Computed values

Formula	Symmetry	Case	Functional	Remark	Result
wurtzite MgO with 4 Be for Mg in 16 formula units	-	stress-free, lowest-energy arrangement identified	PBEsol	not checked against measurements; the wurtzite cell's phonons weren't tested	energy relative to the rock-salt phase -18.2 meV per formula unit
anatase TiO2	No. 141	nearest-neighbor Al_Ti–V_O pair, charge-state-specific ground-state geometry	DD-r2SCAN	the supercell may bias an open shell's anisotropy; not checked against measurements	linear strain dependence of the formation energy under in-plane biaxial tension on (001), defect charge +2, Fermi level pinned at the valence band edge 7 meV/%; strain derivative of the defect formation energy for uniaxial stress along [100] (tensile strain positive), charge state +2, EF at the VBM, minimum over defect orientations -53 meV/%; upper limit over orientations of the formation energy vs. tensile strain slope, uniaxial stress along [100], charge +2, Fermi energy at the valence band edge 59 meV/%
one Fe atom on free-standing monolayer 1H-MoS2 with one S vacancy in the upper face	-	where it lands from above	r2SCAN+rVV10	this method missed its lab check	out-of-plane position relative to the sheet center plane 1.81 Å
bare Mo(110)	-	reaction MoOF4 → MoOF4* (between the inhibitors) at a full inhibitor layer of butanethiol (bound by BuSH → C4H9S* + ½ H2; 5.9 per nm²), less one molecule per cell,, 1.54 nm² cell	optB88-vdW//r2SCAN+rVV10	not checked against measurements; the adsorbed precursor is ionized, so this holds only at about one per cell; the inhibitors move aside, over an unknown barrier; the top may be a constrained point on the way into the layer	Ea from the adsorbed state 0.21 eV
hcp Co	-	Mo_Co	RPBE	this method missed its lab check	defect relaxation volume 3.6 Å^3; biaxial strain coefficient of the formation energy, (001) plane, tensile strain positive -79 meV/%; strain derivative of the defect formation energy under uniaxial tension along [100] -22 meV/%
clean RuAl(110)	-	N atom (bonded to N, and to Ru of the surface) of intact adsorbed N2O, adsorbate coverage of 1.00 per nm²	r2SCAN ΔSCF on r2SCAN+rVV10 geometries	not checked against measurements; at best metastable, as a reacted form is lower	N 1s XPS BE shift (ref. N bonded to N in N2O gas, adsorbate-free surface WF added) -6.13 eV; initial-state component of the N 1s binding-energy shift with respect to N bonded to one other N in the free N2O molecule (vacuum-referenced by adding the adsorbate-free surface's work function) -0.61 eV; final-state contribution to the N 1s core-level shift relative to N bonded to N in gas-phase N2O after adding the work function of the adsorbate-free surface -5.52 eV
amorphous InGaZnO4 of low density (5.53 g/cm³)	-	O atom (neighbours Ga at 1.81 Å (which has 4 O), In at 2.11 Å (6 O), In at 2.34 Å (5 O); 3.36 Å from the defect) at an O vacancy (charge +2; the missing O was bonded to 1 Ga and 2 Zn; nearest metals Zn at 2.3 Å, Ga at 2.3 Å, Ga at 3.0 Å, Zn at 3.2 Å and Ga at 3.8 Å)	LAK on r2SCAN geometries	such values missed their lab check; a learned potential made the glass; includes a lasting rearrangement of the glass	C_Q (e²qQ/h) of ¹⁷O 4.45 MHz; quadrupolar asymmetry parameter ηQ 0.69
one Re atom on suspended graphene with a H-saturated double vacancy, each of its 4 edge atoms bearing one H	-	-	HSE06+rVV10 on r2SCAN+rVV10 geometries	the same calculation in r2SCAN+rVV10 missed its lab check; a second code binds it more weakly; a lower state that displaces an atom of the sheet isn't counted	E_sheet + E_free atom − E_sheet+atom at the most stable site 2.49 eV
the reaction SiHF2* → SiHF* + F* on Si-terminated TaSi2(10-12)	-	-	r2SCAN+rVV10//rev-vdW-DF2	not checked against measurements; the surface itself rearranges	surface reaction energy ΔE, each adsorbate in its own cell 0.04 eV
the aqueous cleavage of the Si-O bond of Si(CH3)(OH)2-OSiH3 (a cluster model of a low-k organosilicate) by H3PO4 with H3O⁺	-	3 further explicit waters, etchant at 1 mol/L, its parts already together, associative path	ωB97M-V/SMD//B3LYP-D4	this method missed its lab check	ΔG‡ component at 25 °C from the electronic energy in vacuum 5.6 kJ mol⁻¹; contribution of implicit solvation to the free energy of activation at 25 °C 6.0 kJ mol⁻¹; contribution of the zero-point energy change to the free energy of activation at 25 °C 4.7 kJ mol⁻¹; thermal enthalpy contribution to the Gibbs free energy of activation at 25 °C -3.5 kJ mol⁻¹; −TΔ‡S (25 °C) 62.5 kJ mol⁻¹
α-cristobalite SiO2(101) with 4.9 NH2 per nm²	-	Hf atom (in C9H24HfN3; bonded to 3 N, and to 2 N of the surface) of the adsorbed product of the step N-H* + Hf(NEtMe)4 → N-Hf(NEtMe)3* + HNEtMe, coverage 0.61 per nm²	PBEsol ΔSCF on r2SCAN+rVV10 geometries	its lab check passed, but had no case like this; one of several forms of this termination; the surface is metastable, as it has a lower form; its calibration, in a metal, may not carry over; the product may have lower forms; less sure for a transition metal in a compound	Hf 4f7/2 core-level binding energy (CLBE, from the surface's pre-adsorption vacuum level, aligned to one measured peak) 19.32 eV
Cr + Re system (two neutral atoms in free space)	-	energies in the center-of-mass system, classical scattering by the repulsive branch of the lowest state identified	scalar-relativistic r2SCAN	not checked against measurements	momentum transfer cross-section σmt at a collision energy of 100 eV 3.84 Å²; momentum transfer cross-section σmt at a collision energy of 300 eV 2.57 Å²; momentum transfer cross-section σmt at a collision energy of 1000 eV 1.52 Å²; momentum transfer cross-section σmt at a collision energy of 3000 eV 0.835 Å²
intact Ga–O bond near the amorphous Al2O3/amorphous InGa3Zn2O8 interface	-	0.9 Å into the amorphous InGa3Zn2O8 from interface 2, total charge 0, reaction: Ga-O + H2O → Ga-OH + H-O	HISS	one path at one site in one model; not checked against measurements	apparent reaction barrier measured from the isolated neutral site and gaseous H2O 1.11 eV; FS energy referenced to the separated reactants, neutral site and gas-phase H2O 0.23 eV
gas-phase dissociative electron attachment e⁻ + ZnMe(CF3) → Zn(CF3) + CH3⁻	-	-	ωB97M-V//ωB97X-D3(BJ)	not checked against measurements	thermodynamic threshold (T = 0 K) 3.14 eV
am-In2O3	-	O atom (neighbours In at 2.20 Å (which has 5 O), In at 2.21 Å (4 O), In at 2.24 Å (5 O), In at 2.27 Å (5 O); 2.66 Å from the defect) at an O vacancy (charge +1; the missing O was bonded to 4 In; nearest metals In at 2.0 Å, In at 2.3 Å, In at 2.4 Å, In at 2.8 Å and In at 4.0 Å)	LAK on r2SCAN geometries	not checked against measurements; a learned potential made the glass; it may ionize in a larger cell; this form is never the stable one in HSE06	isotropic hyperfine interaction constant of the ¹⁷O nucleus -74.4 MHz; principal ¹⁷O hyperfine coupling constant of smallest magnitude -64.9 MHz; intermediate-magnitude principal value of the ¹⁷O hyperfine tensor -65.3 MHz; ¹⁷O HFC tensor principal value of greatest magnitude -93.0 MHz
amorphous In-Ga-Zn oxide (In:Ga:Zn = 5:1:6)	-	O atom (neighbours Ga at 1.82 Å (which has 4 O), Zn at 1.90 Å (4 O), Zn at 1.95 Å (5 O)), defect-free, quenched sample 2, 1 eV broadening, energy scale calibrated to ZnO's measured peak	LAK with a full core hole on r2SCAN geometries	not checked against measurements; a learned potential made the glass	oxygen K-edge photoabsorption cross section at peak 1 of 3 0.93 Mb; σ_abs at O K-edge peak 2 of 3 0.77 Mb; σ_peak (O K-edge XAS, peak 3 of 3) 0.79 Mb